Calculated properties

We ran PBEsol on a two-dimensional (2D) nanosheet of AlCl3 and found that its electron affinity χ is 2.39 eV.